In the lab, unstrained CdF2 (Fm-3m) shows a band gap of 8.0 eV (approximate value). According to HSE06, fluorite CdF$_{2}$ (at the lattice parameters of CaF$_{2}$) has a theoretical energy band gap of 4.69 eV.